{"formula": "tetragonal V₅B₂C", "sg": "I4/mcm, #140", "case": "substitutional titanium on the vanadium site (Ti_V) (8-fold site), 10% Ti", "xc": "DFT-PBEsol", "near-Fermi-level density of states (DOS, window half-width ≈ 0.4 eV) [states/eV per atom]": 0.567}
{"formula": "tetragonal Pd₃Te(110) surface", "sg": "I-4, #82", "case": "14.4 Å film", "xc": "DFT-r2SCAN", "average nearest-neighbor distance ⟨d_NN⟩ [Å]": 2.627, "height difference between the highest and lowest nuclei in the film [Å]": 12.55, "minimum nearest-neighbour distance [Å]": 2.578}
{"formula": "rhombohedral MgAsSe₃", "sg": "R-3, #148", "xc": "rev-vdW-DF2", "optical transition energy (median) [eV]": 3.669}
{"formula": "orthorhombic Ni₁₀Ag₂ZnSb₃", "sg": "Pmm2, #25", "case": "far pair", "xc": "DFT-r2SCAN", "near-Fermi-level density of states (DOS, window half-width ≈ 0.4 eV) [states/eV per atom]": 0.702, "pairwise interaction energy ΔE_int (positive = repulsive) [eV]": -0.640}
{"formula": "tetragonal TiTa₂NbC₄(110) surface", "sg": "P4mm, #99", "case": "11.0 Å film", "xc": "DFT-r2SCAN", "work function [eV]": 3.55}
{"formula": "ScAgGa", "sg": "P-6m2", "case": "Pd substituting for Ag, 16.7% Pd", "xc": "DFT-r2SCAN", "a-axis length [Å]": 4.447, "lattice parameter c [Å]": 3.192, "average of the 3 shortest interatomic distances from the doping site [Å]": 2.553, "relative variation of the volume per atom [%]": -1.098}
{"formula": "Ni3In", "sg": "P63/mmc", "case": "Sb substituting for In, 1 in 6", "xc": "HSE03", "near-Fermi-level density of states (DOS, window half-width ≈ 0.4 eV) [states/eV per atom]": 0.386, "electron spin polarization in an energy window around E_F [%]": -32.50, "highest spin magnetic moment among all atomic sites [Bohr magnetons]": 0.614}
{"formula": "monoclinic Sn₃PtS₄Se₄", "sg": "Pm, #6", "case": "substitutional aluminum on the tin site (Al_Sn) (next to 3 S and 3 Se), 1 in 6", "xc": "DFT (LDA)", "remark": "doubtful: it includes the strain energy of another functional's geometry", "ΔE_sub [eV]": -0.81}
{"formula": "monoclinic Hf₂IrPd(001) surface", "sg": "C2/m, #12", "case": "6.6 Å film", "xc": "DFT-PBEsol", "specific surface energy [J m⁻²]": 2.18}
{"formula": "monoclinic CrSeI", "sg": "P2₁/m, #11", "xc": "rVV10", "bulk elastic modulus [GPa]": 27}
{"formula": "alpha-Sr₂VO₄", "case": "substitutional antimony on the vanadium site (Sb_V), 1 in 5", "xc": "PBEsol+DMFT", "long-time d-shell moment in the paramagnet (maximum over sites) [Bohr magnetons]": 1.069, "maximum instantaneous local moment of a d shell [Bohr magnetons]": 1.677}
{"formula": "CoNiCu2", "sg": "R-3m", "case": "(11-20) surface, 4.9 Å film", "xc": "DFT-r2SCAN", "near-Fermi-level density of states (DOS, window half-width ≈ 0.2 eV) [states/eV per atom]": 0.723, "electron spin polarization in an energy window around E_F [%]": -54.12, "highest spin magnetic moment among all atomic sites [Bohr magnetons]": 2.023}
{"formula": "Au2GaSn2", "sg": "Cmc21", "case": "(110) surface, 8.1 Å film", "xc": "DFT-HSE06", "calculated electronic band gap [eV]": 0.00}
{"formula": "monoclinic La₆Ru₂Zn", "sg": "C2/m, #12", "xc": "DFT-PBEsol", "Debye temperature (elastic) [K]": 164.7}
{"formula": "tetragonal Bi₂CuO₄ (copper bismuthate)", "sg": "P4/ncc, #130", "xc": "r2SCAN+rVV10", "remark": "not the ground state", "ΔE_f [eV atom⁻¹]": -1.21}
{"formula": "tetragonal ordered Rb₀.₅K₀.₅LiSe", "sg": "P4mm, #99", "xc": "HSE12", "calculated maximum gap around the Fermi energy [eV]": 3.708, "calculated HOMO-LUMO gap [eV]": 3.708}
{"formula": "ilmenite NiTiO3", "sg": "R-3", "xc": "DFT (LDA)", "remark": "not the ground state", "calculated maximum gap around the Fermi energy [eV]": 0.597, "calculated HOMO-LUMO gap [eV]": 0.597}
{"formula": "trigonal Nb₂MoSe₂Te₄", "sg": "P3m1, #156", "case": "substitutional phosphorus on the selenium site (P_Se) (site 2 of 2), 25% P", "xc": "rVV10", "a-axis length [Å]": 3.619, "lattice parameter c [Å]": 20.42, "average of the 3 shortest interatomic distances from the doping site [Å]": 2.461, "relative variation of the volume per atom [%]": -2.717}
{"formula": "Pd4Ag3Ga", "sg": "I4/mmm", "case": "(100) surface, 10.4 Å film", "xc": "DFT-r2SCAN", "specific surface energy [J m⁻²]": 1.24}
{"formula": "tetragonal SmNi₂Si₂", "sg": "I4/mmm, #139", "xc": "r2SCAN+SOC", "near-Fermi-level density of states (DOS, window half-width ≈ 0.2 eV) [states/eV per atom]": 0.974, "highest spin magnetic moment among all atomic sites [Bohr magnetons]": 5.158, "max. abs. orbital moment on a single atom [Bohr magnetons]": 0.668}
{"formula": "trigonal KCdSbCl₆", "sg": "P312, #149", "case": "neutral hydrogen at an interstitial site (Hᵢ), 27-atom cell", "xc": "N12-SX", "calculated maximum gap around the Fermi energy [eV]": 2.030, "calculated HOMO-LUMO gap [eV]": 2.030, "net magnetic moment of the simulation cell (spin only) [Bohr magnetons]": 1, "highest spin magnetic moment among all atomic sites [Bohr magnetons]": 0.623}
{"formula": "cubic Ca₆GeO₈", "sg": "Fm-3m, #225", "xc": "HISS", "calculated maximum gap around the Fermi energy [eV]": 5.227, "calculated HOMO-LUMO gap [eV]": 5.227}
{"formula": "orthorhombic Pd₈AuSn₂", "sg": "Immm, #71", "xc": "MACE-MPA-0 (machine-learned potential)", "remark": "without LO-TO splitting", "maximum zone-center phonon frequency (no LO-TO splitting) [cm-1]": 182}
{"formula": "Ti3Rh3Pt3Cu2Pd", "sg": "P-1", "xc": "DFT-PBEsol", "near-Fermi-level density of states (DOS, window half-width ≈ 0.4 eV) [states/eV per atom]": 0.373, "VRH shear modulus G [GPa]": 114.5, "E_VRH [GPa]": 295.8, "highest Gamma-point phonon wavenumber of the calculated cell [cm-1]": 256.4, "enthalpy of mixing ΔH_mix from the Pmmm end members TiRhPtPd and TiRhPtCu [meV per atom]": -3.653, "ν_VRH": 0.292}
{"formula": "rhombohedral Ni₂AuSn₄(10-11) surface", "sg": "R-3m, #166", "case": "7.2 Å film", "xc": "DFT-HSE06", "near-Fermi-level density of states (DOS, window half-width ≈ 0.2 eV) [states/eV per atom]": 0.337}
{"formula": "NiAgCu2", "sg": "R-3m", "case": "(11-20) surface, 7.9 Å film", "xc": "DFT-r2SCAN", "remark": "doubtful", "specific surface energy [J m⁻²]": 1.40}
{"formula": "cubic Zr₁₂In₂BiSb", "sg": "Fm-3, #202", "xc": "optB88-vdW", "remark": "doubtful: it includes the strain energy of another functional's geometry", "enthalpy of mixing ΔH_mix from the Pm-3 end members Zr₆InBi and Zr₆InSb [meV per atom]": -4.283}
{"formula": "cadmium silicon diphosphide chalcopyrite", "case": "substitutional tellurium on the silicon site (Te_Si), 1 in 10", "xc": "DFT (LDA)", "remark": "doubtful: it includes the strain energy of another functional's geometry", "ΔE_sub [eV]": 3.23}
{"formula": "tetragonal Co₂HfSi₂", "sg": "I4/mmm, #139", "case": "substitutional iridium on the hafnium site (Ir_Hf), 1 in 5", "xc": "DFT-r2SCAN", "near-Fermi-level density of states (DOS, window half-width ≈ 0.4 eV) [states/eV per atom]": 0.501}
{"formula": "orthorhombic ordered Cu₅Hg₂Al₀.₅Ga₀.₅", "sg": "Cmmm, #65", "xc": "DFT-PBEsol", "remark": "doubtful: the cell and its end members may not have kept one structure", "enthalpy of mixing ΔH_mix from the I4/mmm end members Cu₅Hg₂Al and Cu₅Hg₂Ga [meV per atom]": 0.114}
{"formula": "tetragonal TaNi₄P₂", "sg": "P4₂/mnm, #136", "xc": "PBEsol+DMFT", "long-time d-shell moment in the paramagnet (maximum over sites) [Bohr magnetons]": 0.055, "maximum instantaneous local moment of a d shell [Bohr magnetons]": 0.984}
{"formula": "tetragonal PdAuSn(110) surface", "sg": "I4mm, #107", "case": "15.0 Å film", "xc": "DFT-PBEsol", "specific surface energy [J m⁻²]": 0.62}